First-principles data

Within r2SCAN, Sr2Ni2Zn15 (R-3m) is found to have a mean Bader basin volume (Sr) of 18.1 Å³, a mean Bader basin volume (Ni) of 14.7 Å³ and a mean Bader basin volume (Zn) of 15.9 Å³.
tetragonal CaCuGa6 (P4/mmm) was studied in r2SCAN, where its mean Bader basin volume (Ca) equals 14.7 Å³, its mean Bader basin volume (Cu) equals 14.9 Å³ and its mean Bader basin volume (Ga) equals 19.4 Å³.
Within r²SCAN+U, Cu2VO3(AsO4) (Cm) is found to have a mean Bader basin volume (Cu) of 10.2 Å³, a mean Bader basin volume (V) of 7.3 Å³, a mean Bader basin volume (As) of 7.4 Å³ and a mean Bader basin volume (O) of 14.5 Å³.
Within r2SCAN, tetragonal KIr2F11 (I4/mcm) is found to have a mean Bader basin volume (K) of 20.1 Å³, a mean Bader basin volume (Ir) of 11.0 Å³ and a mean Bader basin volume (F) of 15.3 Å³.
cubic CdSnBi2 (Fm-3m) was studied in r²SCAN+rVV10, where its mean Bader basin volume (Cd) equals 23.2 Å³, its mean Bader basin volume (Sn) equals 26.6 Å³ and its mean Bader basin volume (Bi) equals 31.0 Å³.
tetragonal SrAl2Cm2O7 (I4/mmm) was studied in r2SCAN, where its mean Bader basin volume (Sr) equals 14.7 Å³, its mean Bader basin volume (Al) equals 3.1 Å³, its mean Bader basin volume (Cm) equals 16.3 Å³ and its mean Bader basin volume (O) equals 12.2 Å³.
Within r²SCAN+rVV10, monoclinic FeAlSb6 (C2/m) is found to have a mean Bader basin volume (Fe) of 13.7 Å³, a mean Bader basin volume (Al) of 9.2 Å³ and a mean Bader basin volume (Sb) of 30.6 Å³.
Within r2SCAN, orthorhombic CaNiSn (Pnma) is found to have a mean Bader basin volume (Ca) of 14.0 Å³, a mean Bader basin volume (Ni) of 20.1 Å³ and a mean Bader basin volume (Sn) of 28.3 Å³.
Within r²SCAN+rVV10, orthorhombic HgH2SCl2 (Cmc21) is found to have a mean Bader basin volume (Hg) of 21.7 Å³, a mean Bader basin volume (H) of 4.7 Å³, a mean Bader basin volume (S) of 23.9 Å³ and a mean Bader basin volume (Cl) of 28.9 Å³.
Rh2AuBe3 (P4/mmm) was studied in r2SCAN, where its mean Bader basin volume (Rh) equals 20.3 Å³, its mean Bader basin volume (Au) equals 20.5 Å³ and its mean Bader basin volume (Be) equals 2.1 Å³.
Within r2SCAN, orthorhombic Mg3Ag (Pmmn) is found to have a mean Bader basin volume (Mg) of 8.8 Å³ and a mean Bader basin volume (Ag) of 52.9 Å³.
orthorhombic YSc4Zr (Amm2) was studied in r2SCAN, where its mean Bader basin volume (Y) equals 30.4 Å³, its mean Bader basin volume (Sc) equals 19.5 Å³ and its mean Bader basin volume (Zr) equals 43.1 Å³.
Within r2SCAN, rhombohedral Ba6Os2ON6 (R-3) is found to have a mean Bader basin volume (Ba) of 26.3 Å³, a mean Bader basin volume (Os) of 22.9 Å³, a mean Bader basin volume (O) of 15.6 Å³ and a mean Bader basin volume (N) of 17.0 Å³.
zircon gadolinium vanadate was studied in r2SCAN, where its mean Bader basin volume (Gd) equals 13.9 Å³, its mean Bader basin volume (V) equals 7.5 Å³ and its mean Bader basin volume (O) equals 15.3 Å³.
Within r2SCAN, monoclinic Hf2PtCu (P21/m) is found to have a mean Bader basin volume (Hf) of 14.1 Å³, a mean Bader basin volume (Pt) of 25.9 Å³ and a mean Bader basin volume (Cu) of 17.2 Å³.
Within r²SCAN+U, monoclinic Ba3ScNp2O9 (Cm) is found to have a mean Bader basin volume (Ba) of 23.8 Å³, a mean Bader basin volume (Sc) of 8.4 Å³, a mean Bader basin volume (Np) of 15.1 Å³ and a mean Bader basin volume (O) of 14.5 Å³.
orthorhombic CsAgS (Cmcm) was studied in r²SCAN+rVV10, where its mean Bader basin volume (Cs) equals 36.0 Å³, its mean Bader basin volume (Ag) equals 27.8 Å³ and its mean Bader basin volume (S) equals 32.4 Å³.
orthorhombic Zr3Ni4Ge2Si2 (Immm) was studied in r2SCAN, where its mean Bader basin volume (Zr) equals 13.5 Å³, its mean Bader basin volume (Ni) equals 13.0 Å³, its mean Bader basin volume (Ge) equals 19.4 Å³ and its mean Bader basin volume (Si) equals 14.1 Å³.
Within r2SCAN, Ti2Mn2Sn (Cmmm) is found to have a mean Bader basin volume (Ti) of 12.5 Å³, a mean Bader basin volume (Mn) of 16.8 Å³ and a mean Bader basin volume (Sn) of 27.7 Å³.
Within r2SCAN, tetragonal HfZr2Si2 (P4/mbm) is found to have a mean Bader basin volume (Hf) of 18.2 Å³, a mean Bader basin volume (Zr) of 15.4 Å³ and a mean Bader basin volume (Si) of 21.7 Å³.
rhombohedral Sr2SeS (R-3m) was studied in r²SCAN+rVV10, where its mean Bader basin volume (Sr) equals 19.2 Å³, its mean Bader basin volume (Se) equals 40.2 Å³ and its mean Bader basin volume (S) equals 36.5 Å³.
Within r2SCAN, rhombohedral Cm6ZrO12 (R-3) is found to have a mean Bader basin volume (Cm) of 16.7 Å³, a mean Bader basin volume (Zr) of 10.4 Å³ and a mean Bader basin volume (O) of 14.0 Å³.
Within r²SCAN+U, trigonal Ba3Fe2SnO9 (P-3m1) is found to have a mean Bader basin volume (Ba) of 20.5 Å³, a mean Bader basin volume (Fe) of 7.2 Å³, a mean Bader basin volume (Sn) of 9.6 Å³ and a mean Bader basin volume (O) of 12.2 Å³.
Within r2SCAN, hexagonal Y3C2Sb (P63/mmc) is found to have a mean Bader basin volume (Y) of 15.0 Å³, a mean Bader basin volume (C) of 20.2 Å³ and a mean Bader basin volume (Sb) of 36.9 Å³.
orthorhombic YRuAl4 (Pmma) was studied in r2SCAN, where its mean Bader basin volume (Y) equals 16.5 Å³, its mean Bader basin volume (Ru) equals 37.4 Å³ and its mean Bader basin volume (Al) equals 13.6 Å³.
Within r²SCAN+rVV10, rhombohedral Mn2Te2Se (R-3m) is found to have a mean Bader basin volume (Mn) of 12.3 Å³, a mean Bader basin volume (Te) of 35.2 Å³ and a mean Bader basin volume (Se) of 26.1 Å³.
Within r2SCAN, Cs2ZrF6 (P-3m1) is found to have a mean Bader basin volume (Cs) of 33.9 Å³, a mean Bader basin volume (Zr) of 9.8 Å³ and a mean Bader basin volume (F) of 16.5 Å³.
Within r2SCAN, rhombohedral Pb2TmSbO6 (R-3) is found to have a mean Bader basin volume (Pb) of 20.4 Å³, a mean Bader basin volume (Tm) of 11.8 Å³, a mean Bader basin volume (Sb) of 8.7 Å³ and a mean Bader basin volume (O) of 13.2 Å³.
Within r²SCAN+U, triclinic CrSn2V3(PO4)6 (P1) is found to have a mean Bader basin volume (Cr) of 7.7 Å³, a mean Bader basin volume (Sn) of 23.0 Å³, a mean Bader basin volume (V) of 7.2 Å³, a mean Bader basin volume (P) of 2.8 Å³ and a mean Bader basin volume (O) of 15.2 Å³.
rhombohedral Li3PdGa3O8 (R-3m) was studied in r2SCAN, where its mean Bader basin volume (Li) equals 3.1 Å³, its mean Bader basin volume (Pd) equals 10.4 Å³, its mean Bader basin volume (Ga) equals 7.0 Å³ and its mean Bader basin volume (O) equals 12.9 Å³.
Within r2SCAN, triclinic La3Bi13Ti12O48 (P1) is found to have a mean Bader basin volume (La) of 17.0 Å³, a mean Bader basin volume (Bi) of 18.0 Å³, a mean Bader basin volume (Ti) of 7.0 Å³ and a mean Bader basin volume (O) of 12.7 Å³.
LiPdH (P4/mmm) was studied in r2SCAN, where its mean Bader basin volume (Li) equals 3.4 Å³, its mean Bader basin volume (Pd) equals 22.9 Å³ and its mean Bader basin volume (H) equals 4.0 Å³.